[DFT-r2SCAN] CrMo₄Si₃ (I4/mcm, tetragonal): V/N = 13.7 A^3/atom
[PET-OMat-S (machine-learned potential)] Cu4ZnCdSn2S8 (C2), +2% biaxial strain in the (001) plane: V/N = 21.5 A^3/atom
[DFT-r2SCAN] Al₄Ta₃ (Immm, orthorhombic): V/N = 16.3 A^3/atom
[DFT-r2SCAN] β1-Cu3Al (Fm-3m), +0.75% biaxial strain in the (110) plane: V/N = 12.2 A^3/atom